Simulation summary

crystal, space group, system, method, remark, result
gas-phase conversion of WOCl₃I to WOCl₂I₂ via protonolysis by HI with release of HCl, -, -, PW6B95-D3(BJ)//ωB97X-D3(BJ), the same calculation in ωB97M-V missed its lab check on activation energies, "enthalpy of activation at 298 K (singlet pathway, from separated reactants) 41.0 kJ mol⁻¹"
a single Zr adatom at a close-packed step of Ta(110), -, -, transition-state theory on RPBE with PBEsol's prefactor, the same calculation in r2SCAN+rVV10 missed its lab check on barriers, per-path rate constant for adatom hopping on the terrace at 25 °C 7e+07 s⁻¹; per-path rate constant for adatom hopping on the terrace at 100 °C 5.3e+08 s⁻¹; per-path rate constant for adatom hopping on the terrace at 250 °C 5.3e+09 s⁻¹; per-path rate constant for adatom hopping on the terrace at 400 °C 1.9e+10 s⁻¹
the reaction SiICH3* → SiCH3* + I* on Si-terminated C49-TiSi2(021) (axes a < c < b), -, -, rev-vdW-DF2, "this method missed its lab check; only an estimate, as no saddle converged", "intrinsic activation energy of the surface step, from the adsorbed reactant 0.13 eV"
wurtzite AlN, P63mc, "Sb on N's site, charge -1, spin 1/2, about Cs symmetry, nucleus: N with 4 Al at 1.86 to 1.92 Å, 1.92 Å from the atom with the most spin, mean of 2 alike", HSE06, -, smallest-magnitude principal value of the ¹⁴N hyperfine tensor 34.6 MHz; principal component of A(¹⁴N) with the second-largest magnitude 34.8 MHz; A(¹⁴N) principal value (largest in magnitude) 41.3 MHz; core-polarization contribution to the ¹⁴N isotropic hyperfine coupling constant -1.41 MHz
α-quartz SiO2, P3221, "C on Si's site next to Zr on Si's site, charge -1, spin 1/2, about C1 symmetry, nucleus: O with 1 C at 1.37 Å and 1 Si at 1.62 Å, 1.37 Å from the atom with the most spin", r²SCAN on HSE06 geometries, "a lower, rearranged state exists; in a test radical the isotropic part was over 25% off the all-electron value", ¹⁷O A_iso -12.3 MHz; ¹⁷O anisotropic hfi parameter (A∥ − a)/2 -15.3 MHz
WN (tungsten mononitride), #221, "Ar bound to the N vacancy, Ar with 4 W and 8 N neighbors, including vacancy formation, chemical potentials from gaseous Ar and pure N", r²SCAN+rVV10 on rescaled r²SCAN geometries, not checked against measurements, heat of solution without zero-point correction 8.67 eV; ΔE_sol (with r2SCAN ZPE correction) 8.72 eV
LiTaO₃ (lithium tantalate), #161, "LiNbO₃ prototype, isotropic in-plane tensile strain in (112̄0), out-of-plane dimension relaxed", r²SCAN, -, ε_zz at ε_xx = ε_yy = 0.8% -0.5 %; ε_zz at ε_xx = ε_yy = 2% -1.1 %; ε_zz at ε_xx = ε_yy = 4% -2.1 %; ε_zz at ε_xx = ε_yy = 6% -3.0 %
β-Si₃N₄(0001) with a mixed termination of 6.0 NH₂ nm⁻² and 6.0 NH nm⁻², -, "etch step (*N)2(*NH)Si(OH) + H2O(g) + H2O(g) → (*N)(*NH)Si(OH)2 + *NH + H2O(g) (H2O breaking the Si-N back bond (to *N), with a second H2O as the proton's relay), computational cell spanning 1.50 nm² in the surface plane", transition-state theory on HSE06-D3(BJ)//r²SCAN+rVV10 with a CCSD(T) cluster correction, r2SCAN+rVV10 missed its lab check on barriers; a lower path may exist, log₁₀[k(25 °C)/s⁻¹] for reaction from the adsorbed complex -25.4; log₁₀[k(250 °C)/s⁻¹] for reaction from the adsorbed complex -9.6; log₁₀[k(600 °C)/s⁻¹] for reaction from the adsorbed complex -1.1